Calculated properties

compound; symmetry; theory; remark; energy relative to the ordered Immm structure [meV/atom]
lithium palladium oxide (Li2PdO2); C2; HSE06+D3(BJ); doubtful: it includes the strain energy of another functional's geometry; 153.2
yttrium scandium nitride (YSc2N3); C2/m; LDA; doubtful: it includes the strain energy of another functional's geometry; -5.919